- YOCl (P4/nmm): GW (G₀W₀@PBE) computed band gap E_g 6.38 eV
- Cr2Se2Te, sheet: DFT (LDA) computed band gap E_g 0.00 eV
- Ti2CoRuPt2Cu2 (Pmmm), 2 + 2 superlattice: DFT (PBEsol) average volume per atom 13.1 A^3/atom
- MgZnSn2Se4 (Pm), 1 + 1 superlattice: SevenNet-l3i5 (machine-learned potential) Voigt–Reuss–Hill shear modulus 8.36 GPa, Young's modulus E in the Hill approximation 22.27 GPa
- CoNiSi2Ge2 (P4/mmm), 2 + 2 superlattice: AM05 (remark: doubtful: it includes the strain energy of another functional's geometry) formation energy per atom -0.34 eV/atom
- Li2SrTaNbO7 (P4/mmm), 2 + 2 superlattice: HSE06@PBE computed band gap E_g 3.52 eV
- ZrSnSe4 (Cmmm): SCAN (remark: doubtful: it includes the strain energy of another functional's geometry) formation energy per atom -0.76 eV/atom
- GaAlSbAs (Pm), 1 + 1 superlattice: DFT (PBE) mean interatomic distance between antimony and its 4 nearest neighbouring atoms 2.652 angstrom, mean interatomic distance between arsenic and its 4 nearest neighbouring atoms 2.534 angstrom